First-principles data

Zr(CH3C(CH2)CH3)F3 adsorbed on Al-terminated D023-ZrAl3(110) / rev-vdW-DF2 / nearest surface Al distance from adsorbate Zr: 2.87 Å / shortest adsorbate-surface Zr-Zr bond length: 3.11 Å / nearest surface Al distance from adsorbate C: 2.17 Å / nearest surface Al distance from adsorbate F: 1.86 Å / max. Zr-C bond length (adsorbate): 2.51 Å / maximum C–C bond distance in the adsorbate: 1.52 Å